DFT results

cubic Cs2PbGeI6 (space group Fm-3m), ε_biax = +3% in the (001) plane, all other strains zero
functional: HSE06@PBE
computed direct gap Eg,dir: 1.331 eV

trigonal ordered GaTe0.5Se0.5 (space group P-3m1), +1.5% axial strain in the [1-100] direction
functional: MACE-MPA-0+D3(BJ) (machine-learned potential)
lowest zone-center optical phonon frequency (negative if imaginary): 22.22 cm-1